First-principles data

We ran r²SCAN on the recoil ejection of AlF from the surface of rearranged form of amorphous Al2O3 with OH, then modified (OH replaced by F: 5.4 per nm²) (kick along the outward normal to the group AlF as a whole, which has 2 Al-O and 2 Al-F bonds to the surface and whose Al lies 1.39 Å below the highest atom, 1.11 nm² cell at 0 K) (remark: not checked against measurements; a learned potential made the glass) and found that its energy required to fully detach neutral AlF without re-optimisation of either fragment is 12.76 eV.